Simulation summary

formula, system, theory, remark, transition-state energy relative to the separated reactants [eV], ΔE‡ (from the adsorbed state) [eV], "ΔE, separated reactants → adsorbed products [eV]", "overall reaction energy, separated reactants to separated products [eV]"
amorphous SiO2 film surface with an areal OH density of 4.1/nm², "reaction O-[C3H9Si]* + AlMe3 → O-AlMe2* + [C3H9Si]Me (AlMe3 = trimethylaluminium) at a full inhibitor layer of (dimethylamino)trimethylsilane (bound by SiMe3(NMe2) + H* → SiC3H9* + C2H7N; 2.8 per nm²), 1.45 nm² cell", ωB97M-V//r2SCAN+rVV10, not checked against measurements; one patch of a glass that a learned potential made; the slab has a lower form, 1.08, 1.70, -0.86, -0.52